Computed values

orthorhombic KNaAl<sub>2</sub>O(AsO<sub>4</sub>)<sub>2</sub> (Pnma), at 300 K | r2SCAN | frequency below which heat is carried (50%) 246 cm-1
orthorhombic strontium gallium hydride SrGaH<sub>5</sub> (Pnma), at 300 K | r2SCAN | frequency below which heat is carried (90%) 300 cm-1
Ca<sub>3</sub>Rh<sub>2</sub>Ge<sub>3</sub>O<sub>12</sub> garnet, at 600 K | r2SCAN | frequency below which heat is carried (50%) 59 cm-1 | frequency below which heat is carried (90%) 163 cm-1
triclinic GaPO<sub>3</sub>S (P1), at 300 K | r2SCAN | frequency below which heat is carried (50%) 53 cm-1 | frequency below which heat is carried (90%) 119 cm-1
Sc3Ga5O12 (Ia-3d), at 300 K | r2SCAN | frequency below which heat is carried (50%) 58 cm-1 | frequency below which heat is carried (90%) 190 cm-1